YSc3InN5 in R3m, Y_Sc (q = 0) center (site 2 of 3), 30-atom cell by PBEsol => average outward relaxation of the first-neighbor shell around the defect 0.071 angstrom, maximum host-atom displacement Δr_max 0.081 angstrom
Zr2TaNb5N5 in Pmm2, Va_Zr (q = 0) center (5-fold site), 26-atom cell by r2SCAN => average outward relaxation of the first-neighbor shell around the defect 0.007 angstrom, maximum host-atom displacement Δr_max 0.127 angstrom
TiSi in Cmmm, Va_Ti (q = 0) center, 32-atom cell by PBE => average outward relaxation of the first-neighbor shell around the defect -0.063 angstrom, maximum host-atom displacement Δr_max 0.142 angstrom
Ga7Te10 in R32, Va_Te (q = 0) center (site 1 of 5), 34-atom cell by PBE => average outward relaxation of the first-neighbor shell around the defect 0.042 angstrom, maximum host-atom displacement Δr_max 1.260 angstrom
InGa2AlO6 in Cm, Va_O (q = 0) center (next to 2 Ga), 30-atom cell by PBEsol => average outward relaxation of the first-neighbor shell around the defect -0.202 angstrom, maximum host-atom displacement Δr_max 0.211 angstrom
PtCuAl4 in I422, Va_Cu (q = 0) center, 24-atom cell by PBEsol => average outward relaxation of the first-neighbor shell around the defect -0.028 angstrom, maximum host-atom displacement Δr_max 0.091 angstrom
Ge3Si in Cm, Va_Ge (q = 0) center (site 8 of 9), 36-atom cell by PBE => average outward relaxation of the first-neighbor shell around the defect -0.248 angstrom, maximum host-atom displacement Δr_max 0.454 angstrom
ZnO in F-43m, neutral O vacancy, 32-atom cell by PBE => average outward relaxation of the first-neighbor shell around the defect -0.182 angstrom, maximum host-atom displacement Δr_max 0.182 angstrom